First-principles data

formula & system & theory & remark & result \\
\hline
oxidation of the Ge–Se bond in the GeSe cluster model GeH$_2$(OH)-SeGeH$_3$ by H$_2$O$_2$ in aqueous solution & 3 addl. explicit H2O, 1 M etchant, alt. path (not lowest found), stepwise oxidation & ωB97M-V/C-PCM//B3LYP-D4 & this method missed its lab check; probably too high, as this functional overestimates saddles with a long O-O bond & Gibbs energy barrier at 25 °C (largest rise from the reactants or any minimum reached first) 153.3 kJ/mol \\
dissociation of adsorbed (CH$_3$)$_3$CNH$_2$ into adsorbed CH$_3$C(CH$_2$)(CH$_3$)NH$_2$ and H on F-precovered Mo(110) (10.7 F atoms per nm²) & in-plane cell area 1.12 nm² & rev-vdW-DF2 & the layer has a lower arrangement that the search missed; the layer rearranges into a higher form than its reference, and a lower one may exist & C-H distance in the transition state (breaking bond) 1.54 Å; magnitude of the transition state's imaginary frequency (rigid slab) 1039 cm-1; net Bader charge on the adsorbate in the transition state -0.14 e; zero-point correction to the forward barrier -0.18 eV \\